Simulation summary

* amorphous-phase InGaZnO4, O atom (bonded to 1 In, 2 Ga and 1 Zn; to 1 In and 2 Ga without the defect; 3.91 Å from the defect) at an O vacancy holding one H (charge +1; as H on metal; the missing O was bonded to 1 Ga and 2 Zn; nearest metals Ga at 1.7 Å, Zn at 2.2 Å, Zn at 2.3 Å, Ga at 3.2 Å and Ga at 3.4 Å): r2SCAN (remark: not checked against measurements; a learned potential made the glass; without the cell's charged background, about 0.2 eV higher per unit of positive charge; with the core hole its sign may differ) initial-state O 1s binding-energy shift (relative to its element's mean in the defect-free film) 0.26 eV, initial-state O 1s binding-energy shift (relative to the same atom without the defect) 0.41 eV